[r2SCAN+rVV10] uncovered (110) face of molybdenum, surface Mo atom (bonded to 10 Mo, and to O of the adsorbate; level with the adsorbate-free surface's top heavy atom; one of 3 alike) beside intact adsorbed OH, at a coverage of 0.89/nm²: smallest bonded Mo–Mo distance = 2.65 Å, upper end of the Mo–Mo bond-length range = 3.15 Å, Mo–O(ads) bond length = 2.22 Å